First-principles data

- IrY₆O₁₂ (R3̄), +1.5% [0001] uniaxial strain: r²SCAN hole effective mass m_h* harmonically averaged over directions 3.124 m_0, largest atomic spin magnetic moment 1.673 μ_B, energy relative to the unstrained structure 1.750 meV atom⁻¹, uniaxial normal stress (compression negative) 2.893 GPa
- C₂₆H₃₄N₄ (P1̄), under an applied pressure of 2 GPa: SCC-DFTB+LJ (tight binding) (remark: doubtful) hole effective mass m_h* harmonically averaged over directions 4.261 m_0
- Ag₂KPCl₆ (R3): WC (remark: doubtful) hole effective mass m_h* harmonically averaged over directions 2.047 m_0
- C₈H₁₆N₂O₈S₂ (P1̄), uniaxial ε_[001] = -1.5%, ε_⊥ = 0: HISS (remark: doubtful) hole effective mass m_h* harmonically averaged over directions 8.256 m_0